Calculated properties

crystal, symmetry, theory, Debye characteristic temperature from elastic data [K]
ScIrGa, P-6m2, HSE06, 303.1